Simulation summary

Se on W's site in free-standing monolayer WSe2 (2H) under 2% biaxial compression by dielectric-dependent range-separated hybrid r²SCAN (remark: a charge is only barely stable) -> charge state with the lowest formation energy at midgap EF 0.00 e, q_max (stable charge states) 1 e, most negative stable charge state -2 e
chlorine atom replacing selenium in a free-standing InSe monolayer by HSE06 -> charge state with the lowest formation energy at midgap EF 1 e, q_max (stable charge states) 1 e, most negative stable charge state -1 e
Zr_Mo point defect in suspended monolayer 2H-MoS2 by r²SCAN+rVV10 -> charge state with the lowest formation energy at midgap EF -1 e
Ga_W point defect in suspended monolayer 2H-WS2 by r²SCAN+rVV10 -> charge state with the lowest formation energy at midgap EF 0.00 e
Re on Mo's site in free-standing monolayer 2H-MoSe2 by dielectric-dependent range-separated hybrid r²SCAN -> charge state with the lowest formation energy at midgap EF 1 e, q_max (stable charge states) 1 e, most negative stable charge state -1 e
B-site Sn substitutional in a freestanding hexagonal BN sheet by rev-vdW-DF2 -> charge state with the lowest formation energy at midgap EF -1 e
P on Te's site in free-standing monolayer 2H-MoTe2 by HSE06 (remark: a charge is only barely stable) -> charge state with the lowest formation energy at midgap EF -1 e, q_max (stable charge states) 1 e, most negative stable charge state -1 e
a vacancy on an inner site of N in free-standing monolayer MoSi2N4 by rev-vdW-DF2 -> charge state with the lowest formation energy at midgap EF 0.00 e